Ta<sub>8</sub>Ru<sub>3</sub>Cd (P4/mmm, #123) by MACE-MPA-0 (machine-learned potential) → enthalpy of formation -0.1 eV per atom
Sn<sub>4</sub>CSi<sub>3</sub> (Amm2, #38) by MACE-MPA-0 (machine-learned potential) → enthalpy of formation 0.4 eV per atom
Hf3ZrC2S2 (P-3m1) by vdW-DF-cx (remark: doubtful: it includes the strain energy of another functional's geometry) → enthalpy of formation -1.6 eV per atom
Sr<sub>4</sub>In<sub>2</sub>Ge<sub>2</sub>BiAs (Pm, #6) by GGA-PBEsol → enthalpy of formation -0.6 eV per atom